formula & symmetry & case & functional & remark & result \\
\hline
Li on free-standing graphene with a quadruple vacancy formed by removing one C and its three nearest neighbours & - & where it lands & r2SCAN+rVV10 & - & Bader effective charge of Li, positive for electron loss 0.93 e; m$_{Hirshfeld}$(Li) 0.00 Bohr magnetons; total spin moment M$_{tot}$ 0 Bohr magnetons; nearest-neighbour Li–C distance 2.39 Å \\
TaSi2 & P6222 & interstitial Li & r²SCAN & - & QTAIM atomic charge q(Li) 0.75 e; Li site moment, m(Li) 0.0 Bohr magnetons; defect relaxation volume 9.4 Å³; shortest Li-Si interatomic distance 2.07 Å; shortest Li-Ta interatomic distance 2.62 Å \\
an extra Li atom in porous organosilicate glass (SiCOH) with two methyl groups to three Si & - & charge +1, mean over cells & r²SCAN & the glass is a bond-switching model & q$_{Bader}$(Li) at the starting point of migration 0.92 e; total magnetisation at the starting point of the migration path 0 Bohr magnetons; first-neighbor distance of Li at the starting point of the migration path 1.95 Å; strain energy of the glass in the initial state of migration 0.66 eV \\
tetragonal AlTiN$_2$ & I4$_1$/amd & Li-on-Ti substitution (Li$_{\mathrm{Ti}}$), an ordered alloy & r²SCAN & - & QTAIM atomic charge q(Li) 0.88 e; Li site moment, m(Li) 0.0 Bohr magnetons; defect relaxation volume -1.8 Å³; shortest Li-N interatomic distance 2.12 Å \\